First-principles data

[r2SCAN meta-GGA] NbVN2 in P3m1, #156: electronic density of states near the Fermi level (within about 0.2 eV) = 0.455 states/eV per atom, mean Fermi velocity ⟨vF⟩ = 2.854 10⁵ m/s
[GFN1-xTB (tight binding)] W6ZnSiSe6 in P-6, #174, P = 3 GPa: electronic density of states near the Fermi level (within about 0.4 eV) = 0.139 states/eV per atom
[r2SCAN meta-GGA] PbB2SnO6 in R-3, #148: V/N = 12.1 Å³/atom
[GGA-PBE] W2AuAl5 in P4/mmm, #123, P = 15 GPa: cell length a = 3.794 Å, lattice constant c = 8.031 Å, mass density = 10.05 g/cm3, mean NN distance = 2.683 Å, shortest Al–X distance (X in the first shell) = 2.683 Å, first-shell Al bond distance (max.) = 2.782 Å